Simulation summary

HfSi2O6 (C2)
functional: GGA-PBE
cell volume per atom: 16 A^3/atom

BaAl2B2O7 (R32), -1.5% isotropic strain within the (0001) plane
functional: GGA-PBEsol
cell volume per atom: 15 A^3/atom

PbZnO2 (P4/nmm), +1% isotropic strain within the (001) plane
functional: PBE+D3(BJ)
cell volume per atom: 18 A^3/atom

Li2Co3NbO8 (P63mc), -1.2% strain applied along the [11-20] axis
functional: GGA-PBE
remark: doubtful
calculated energy gap: 0.8 eV

TaW3S6Te2 (P3m1)
functional: r²SCAN
remark: doubtful: it includes the strain energy of another functional's geometry
E_f: -0.7 eV per atom

β-tin Si (I41/amd), +1.2% uniaxial strain along [110]
functional: r²SCAN
calculated energy gap: 0.0 eV
measured: Si (Fd-3m): band gap = 1.14 eV (undoped)

SnBiSbTe4, two-dimensional structure
functional: BLYP
remark: doubtful
VBM depth below vacuum: 4.9 eV

zinc tin nitride (P-6m2)
functional: rVV10
density of states within about 0.2 eV of the Fermi energy: 0.294 states/eV per atom